Simulation summary

monoclinic HfO2, Nb(Hf)–O(i) pair, charge 0, spin 1/2, about C1 symmetry, nucleus: O with 3 Hf at 2.05 to 2.10 Å, 4.4 Å from the atom with the most spin | r2SCAN on HSE06 geometries (remark: this charge is never the stable one; the sign means little, as η is near 1) | ¹⁷O CQ: -0.71 MHz